Calculated properties

| formula | system | method | remark | result |
|---|---|---|---|---|
| gaseous GeCl2(dmp) | name: dichloro(3-dimethylaminopropyl)germanium | ωB97M-V//ωB97X-D3(BJ) | not checked against measurements | adiabatic ionization energy 5.33 eV |
| gaseous As(NMe2) | name: (dimethylamido)arsenic | CCSD(T)//ωB97X-D3(BJ) | not checked against measurements; a ground state's spin is unsure | adiabatic ionization energy 6.79 eV; vertical electron affinity 0.75 eV; adiabatic electron affinity 0.86 eV |
| gaseous CH3CHF | name: 1-fluoroethyl radical | CCSD(T)//ωB97X-D3(BJ) | - | adiabatic ionization energy 7.89 eV; adiabatic electron affinity 0.09 eV |
| gaseous NiH2 | name: nickel dihydride | ωB97M-V//ωB97X-D3(BJ) | not checked against measurements; a ground state's spin is unsure | adiabatic ionization energy (the cation is rearranged) 7.26 eV; vertical electron affinity 1.24 eV; adiabatic electron affinity 1.81 eV |
| gaseous GeOCl2 | name: dichlorooxogermanium | PBE0-D3(BJ)//ωB97X-D3(BJ) | not checked against measurements | adiabatic ionization energy 10.24 eV; vertical electron affinity 1.09 eV; adiabatic electron affinity 2.61 eV; anion vertical detachment energy 3.77 eV |
| gaseous SnCl4(PH3) | name: tetrachloro(phosphine)tin | ωB97M-V//ωB97X-D3(BJ) | not checked against measurements; DFT may falsely share the charge between the ion's pieces | adiabatic ionization energy (the cation is in loosely held pieces) 9.22 eV |
| gaseous MoCp2Me | name: bis(cyclopentadienyl)(methyl)molybdenum | B2GP-PLYP-D3(BJ)//ωB97X-D3(BJ) | not checked against measurements; a ground state's spin is unsure | adiabatic ionization energy 5.86 eV |
| gaseous Si(SiMe3)Cl2 | name: dichloro(trimethylsilyl)silicon | CCSD(T)//ωB97X-D3(BJ) | - | adiabatic ionization energy 6.75 eV |
| gaseous Sn(O)Me | name: methyloxotin | ωB97M-V//ωB97X-D3(BJ) | not checked against measurements | adiabatic ionization energy (the cation is rearranged) 5.26 eV; vertical electron affinity 2.12 eV; adiabatic electron affinity 2.23 eV; anion vertical detachment energy 2.26 eV |
| gaseous MoCl5(NHMe2) | name: pentachloro(dimethylamine)molybdenum | r2SCAN-D4//ωB97X-D3(BJ) | not checked against measurements; a ground state's spin is unsure | adiabatic ionization energy 8.24 eV |
| gaseous C2H3O (SMILES [CH]1CO1) | - | ωB97M-V//ωB97X-D3(BJ) | not checked against measurements | adiabatic ionization energy 7.48 eV |
| gaseous ZnF2 | name: zinc difluoride | r2SCAN-D4//ωB97X-D3(BJ) | not checked against measurements | adiabatic ionization energy 12.80 eV; vertical electron affinity 0.44 eV; adiabatic electron affinity 0.99 eV; anion vertical detachment energy 2.27 eV |
| gaseous SiH3SiH2SiH2SiH2 | - | ωB97M-V//ωB97X-D3(BJ) | not checked against measurements | adiabatic ionization energy (the cation is rearranged) 6.34 eV |
| gaseous RuCl(NH2) | name: amidochlororuthenium | ωB97M-V//ωB97X-D3(BJ) | not checked against measurements | adiabatic ionization energy 8.52 eV; vertical electron affinity 1.85 eV; adiabatic electron affinity 1.95 eV |
| gaseous HfF3(NCMe) | name: (acetonitrile)trifluorohafnium | ωB97M-V//ωB97X-D3(BJ) | not checked against measurements | adiabatic ionization energy 5.78 eV |
| gaseous Co(MeCp)(CO) | name: carbonyl(methylcyclopentadienyl)cobalt | r2SCAN-D4//ωB97X-D3(BJ) | a ground state's spin is unsure | adiabatic ionization energy 7.37 eV |
| gaseous Co(CO)(CNMe) | name: carbonyl(methyl isocyanide)cobalt | ωB97M-V//ωB97X-D3(BJ) | not checked against measurements | adiabatic ionization energy 5.62 eV |
| gaseous ZnMe(NMe2) | name: (dimethylamido)(methyl)zinc | ωB97M-V//ωB97X-D3(BJ) | not checked against measurements; a structure keeps a stray imaginary mode | adiabatic ionization energy 7.33 eV |
| gaseous SiHF2Cl | name: chlorodifluorosilane | r2SCAN-D4//ωB97X-D3(BJ) | - | adiabatic ionization energy 12.12 eV |
| gaseous Ir(NMe2)2 | name: bis(dimethylamido)iridium | B2GP-PLYP-D3(BJ)//ωB97X-D3(BJ) | not checked against measurements; a ground state's spin is unsure | adiabatic ionization energy 7.15 eV |
| gaseous TiFCl3 | name: trichlorofluorotitanium | ωB97M-V//ωB97X-D3(BJ) | not checked against measurements | adiabatic ionization energy 11.45 eV; vertical electron affinity 2.24 eV; adiabatic electron affinity 2.91 eV; anion vertical detachment energy 3.45 eV |
| gaseous PbOF | name: fluorooxolead | ωB97M-V//ωB97X-D3(BJ) | not checked against measurements; a ground state's spin is unsure | adiabatic ionization energy 9.78 eV |
| gaseous WO2(NMe2)2 | name: bis(dimethylamido)dioxotungsten | B2GP-PLYP-D3(BJ)//ωB97X-D3(BJ) | not checked against measurements | adiabatic ionization energy 8.16 eV; adiabatic electron affinity 0.29 eV; anion vertical detachment energy 1.29 eV |
| gaseous TiFCl | name: chlorofluorotitanium | B2GP-PLYP-D3(BJ)//ωB97X-D3(BJ) | not checked against measurements | adiabatic ionization energy 7.98 eV |
| gaseous Co(CO)4 | name: tetracarbonylcobalt | B2GP-PLYP-D3(BJ)//ωB97X-D3(BJ) | this method's mean absolute error is over its lab check's limit; spin-contaminated; a ground state's spin is unsure | adiabatic ionization energy 7.63 eV |
| gaseous Ga(NMe2) | name: (dimethylamido)gallium | CCSD(T)//ωB97X-D3(BJ) | not checked against measurements | adiabatic ionization energy 7.52 eV |
| gaseous ZrCl2Br2 | name: dibromodichlorozirconium | ωB97M-V//ωB97X-D3(BJ) | not checked against measurements | adiabatic ionization energy 10.45 eV; vertical electron affinity 1.30 eV; adiabatic electron affinity 1.82 eV; anion vertical detachment energy 2.32 eV |
| gaseous PtBr2 | name: platinum dibromide | CCSD(T)//ωB97X-D3(BJ) | not checked against measurements; a ground state's spin is unsure | adiabatic ionization energy 10.05 eV |
| gaseous C3F3 | name: trifluoropropargyl radical | r2SCAN-D4//ωB97X-D3(BJ) | - | adiabatic ionization energy 8.19 eV |
| gaseous allyl | name: allyl radical | CCSD(T)//ωB97X-D3(BJ) | - | adiabatic ionization energy 8.09 eV; adiabatic electron affinity 0.47 eV |
| gaseous AlCl(NMe2)2 | name: chlorobis(dimethylamido)aluminium | B2GP-PLYP-D3(BJ)//ωB97X-D3(BJ) | not checked against measurements | adiabatic ionization energy 7.91 eV; adiabatic electron affinity 0.16 eV; anion vertical detachment energy 1.41 eV |
| gaseous MoO2Cl(OH2) | name: aquachlorodioxomolybdenum | ωB97M-V//ωB97X-D3(BJ) | not checked against measurements | adiabatic ionization energy 7.88 eV |